formula; symmetry; system; functional; result
CsTcHBr6; P-1; -; r2SCAN+rVV10; effective mass of electrons 12.00 m0
UAl3C3; P63/mmc; -; HSE06; calculated band gap 0.00 eV
Ca2YPt; #99; -; r²SCAN; "Y 4d PDOS per atom integrated over occupied states 2.2; occupied Y 4d band centre relative to EF -2.12 eV; Pt 5d PDOS per atom integrated over occupied states 9.2; occupied Pt 5d band centre relative to EF -3.41 eV"
IrAl3; #136; Mössbauer signal from 193Ir nuclei; r²SCAN; isomer shift (IS) at the Ir site relative to Ir metal 0.28 mm/s